CaAg2Ga [R-3m] was studied in vdW-DF-cx (remark: doubtful: it relaxed to a cell whose proportions differ from the given one's by over 8%), where its energy of formation equals -0.3 eV per atom.